According to DFT-r2SCAN, the (001) surface plane of PtPd2Cu (Cmcm, #63) (film thickness 3.8 Å) has a mean nearest-neighbor separation of 2.571 Å, a film thickness t from the outermost nuclear positions of 1.968 Å and a shortest interatomic distance d_min of 2.540 Å.
At the DFT-PBEsol level, a neutral missing In atom (site 4 of 8) in Au5In8Sb2 (Cm, #8) (45-atom simulation cell) (remark: doubtful) shows an average DOS within approximately ±0.4 eV of the Fermi level of 0.335 states/eV per atom.
According to PET-MAD-S 1.6 (machine-learned potential), FrZnBi (P-6m2, #187) has a V/N of 40.1 Å^3/atom.
According to DFT (LDA), a sheet of W2SeTe3 (Pmc21) (3 layers) (remark: doubtful) has an ionization energy of 4.52 eV.
At the rev-vdW-DF2 level, a 2D sheet of Ac2SiBr2 (P-3m1, #164) (number of layers: 1) shows an electron affinity χ of 4.32 eV.
According to HSE12s, RuAuZn2 (P4/mmm, #123) has an average DOS within approximately ±0.4 eV of the Fermi level of 0.273 states/eV per atom.
According to DFT-r2SCAN, the (11-20) surface of RuCoNi2 (P-6m2) (3.8 Å film) has a magnetic moment per atom of 1.27 μB per atom.
According to TASK, a neutral missing Sn atom in MgSc2SnN4 (Pmm2, #25) (32-atom simulation cell) (remark: doubtful: the moment doesn't fit the electron count, so bands are partly filled on this k-mesh) has a total magnetization of the cell of 3.896 Bohr magnetons and a highest spin moment of any atom of 1.007 Bohr magnetons.